Task: estimate the DFT (r2SCAN) result for Zr3N2 [No. 167].
Answer: elongation of the equilibrium morphology 1.13, equilibrium crystal shape (ECS) flatness 1, Wulff-shape surface energy Σγ_hkl A_hkl/ΣA_hkl 2.02 J m⁻², E_form (5 nm NP) -1.346 eV per atom and particle sphericity from the Wulff construction 0.94

Task: estimate the DFT (r2SCAN) result for distrontium rhodate [No. 142].
Answer: elongation of the equilibrium morphology 1, equilibrium crystal shape (ECS) flatness 1.399, Wulff area fraction of the main facet family 43 %, Wulff-shape surface energy Σγ_hkl A_hkl/ΣA_hkl 0.89 J m⁻², E_form (5 nm NP) -2.109 eV per atom and particle sphericity from the Wulff construction 0.85

Task: estimate the r2SCAN+D4 result for Bi3Se4 [No. 166] (remark: with most of the surface rearranged).
Answer: elongation of the equilibrium morphology 1, equilibrium crystal shape (ECS) flatness 1.76, Wulff area fraction of the main facet family 59 %, Wulff-shape surface energy Σγ_hkl A_hkl/ΣA_hkl 0.18 J m⁻² and E_form (5 nm NP) -0.291 eV per atom

Q: What does DFT (r2SCAN) give for Ti2ZrGe [No. 63]?
A: The elongation of the equilibrium morphology is 1, the equilibrium crystal shape (ECS) flatness is 1.04, the Wulff-shape surface energy Σγ_hkl A_hkl/ΣA_hkl is 1.929 J m⁻², the E_form (5 nm NP) is -0.342 eV per atom and the particle sphericity from the Wulff construction is 0.94.

Task: estimate the DFT (r2SCAN) result for dihafnium nitride [No. 136].
Answer: elongation of the equilibrium morphology 1.04, equilibrium crystal shape (ECS) flatness 1, Wulff area fraction of the main facet family 49 %, Wulff-shape surface energy Σγ_hkl A_hkl/ΣA_hkl 2.22 J m⁻², E_form (5 nm NP) -1.078 eV per atom and particle sphericity from the Wulff construction 0.94

Q: What does DFT (r2SCAN) give for Si3C [No. 115]?
A: The elongation of the equilibrium morphology is 1.03, the equilibrium crystal shape (ECS) flatness is 1, the Wulff area fraction of the main facet family is 95 %, the Wulff-shape surface energy Σγ_hkl A_hkl/ΣA_hkl is 0.777 J m⁻², the E_form (5 nm NP) is 0.361 eV per atom and the particle sphericity from the Wulff construction is 0.87.

Task: estimate the DFT (r2SCAN) result for ScGd3O [No. 221] (remark: with most of the surface rearranged).
Answer: elongation of the equilibrium morphology 1, equilibrium crystal shape (ECS) flatness 1, Wulff area fraction of the main facet family 46 %, Wulff-shape surface energy Σγ_hkl A_hkl/ΣA_hkl 1.028 J m⁻², E_form (5 nm NP) -0.976 eV per atom and particle sphericity from the Wulff construction 0.95

Q: What does DFT (r2SCAN) give for Zr6O [No. 162]?
A: The elongation of the equilibrium morphology is 1, the equilibrium crystal shape (ECS) flatness is 1.02, the Wulff area fraction of the main facet family is 30.4 %, the Wulff-shape surface energy Σγ_hkl A_hkl/ΣA_hkl is 1.79 J m⁻², the E_form (5 nm NP) is -0.572 eV per atom and the particle sphericity from the Wulff construction is 0.96.